First-principles data

Formula & System & Functional & Remark & Result \\
\hline
H-terminated Si(110) except at the reaction site & reaction Cl* + H* → HCl(g) (recombinative desorption) at two bonded surface atoms (Ge-Cl and Ge-H), in-plane supercell area 1.25 nm² & transition-state theory on HSE06-D3(BJ)//r2SCAN+rVV10 with a ωB97M-V cluster correction & r2SCAN+rVV10 missed its lab check on barriers; the products lie above the transition state & log k (base 10, s⁻¹), 400 °C -3.0; log k (base 10, s⁻¹), 600 °C 0.7; log k (base 10, s⁻¹), 800 °C 3.1; log k (base 10, s⁻¹), 1000 °C 4.7 \\
non-crystalline SiO$_{2}$ with 4.1 surface OH per nm² & reaction O-H* + (O)2AlMe* → (O)3Al* + CH4 (later ligand exchange; following O-H* + AlMe3 → O-AlMe2* + CH4 and then O-H* + O-AlMe2* → (O)2AlMe* + CH4; the grafted Al is bonded to two O and one OH of the surface), in-plane supercell area 1.45 nm² & transition-state theory on RPBE//r2SCAN+rVV10 & r2SCAN+rVV10 missed its lab check on barriers; one patch of a glass that a learned potential made & log k (base 10, s⁻¹), 100 °C -0.7; log k (base 10, s⁻¹), 200 °C 2.1; log k (base 10, s⁻¹), 300 °C 3.9; log k (base 10, s⁻¹), 400 °C 5.1 \\
otherwise clean Si(001)-2×1 & reaction PH* → P* + H* (decomposition of an adsorbed fragment; the group's H moves to a surface Si atom that is two bonds from its site) bridging the two atoms of one dimer (Si and Si), 2.36 nm² cell & transition-state theory on r2SCAN+rVV10 & this method missed its lab check on barriers; the path was followed in a higher electronic state & log k (base 10, s⁻¹), 400 °C 6.6; log k (base 10, s⁻¹), 600 °C 8.0; log k (base 10, s⁻¹), 800 °C 8.9; log k (base 10, s⁻¹), 1000 °C 9.6 \\
β-Si$_{3}$N$_{4}$(0001) with 6.0 × 10¹⁴ NH$_{2}$/cm² and 6.0 × 10¹⁴ NH/cm² & etch step (*N)2(*NH)Sn(NH2) + HF(g) + H2O(g) → (*N)2(*NH)SnF + H2O(g) + NH3(g) (HF replacing NH2, with H2O as the proton's relay; Sn in place of the reacting Si atom), A$_{cell}$ = 1.50 nm² & transition-state theory on HSE06-D3(BJ)//r2SCAN+rVV10 with a ωB97M-V cluster correction & r2SCAN+rVV10 missed its lab check on barriers; the products lie above the transition state & log10 of the rate constant of crossing the barrier in s⁻¹ (from an intermediate, 25 °C) 6.8; log10 of the rate constant of crossing the barrier in s⁻¹ (from an intermediate, 250 °C) 9.3; log10 of the rate constant of crossing the barrier in s⁻¹ (from an intermediate, 600 °C) 10.6 \\